α-cristobalite SiO2(101) with a single-silanol density of 4.9 nm⁻², band of the antisymmetric deformation of CH3 bonded to O (4 modes per cell) at the reacting site after the step O-Hf(OMe)3* + H2O → O-Hf(OH)(OMe)2* + MeOH (earlier: Hf(OMe)4 monomer binds at O-H and loses OMe as MeOH), lateral cell size 1.6 nm²
functional: PBEsol
remark: not checked against measurements; the product may have lower forms; rough, from few k-points
absolute IR intensity A per cell (E ∥ surface, both directions summed): 16 km/mol

Si(110) covered with hydrogen except at the reacting site, band of the Si-H stretch of SiH bonded to Ge and two Si (one mode per cell) at the reacting site after the step GeH4(g) → GeH3* + H* (at two bonded surface atoms (bare Ge and bare Ge)), lateral cell size 1.3 nm²
functional: PBEsol
remark: not checked against measurements; the product may have lower forms
IR intensity per cell with the field normal to the surface: 7.3 km/mol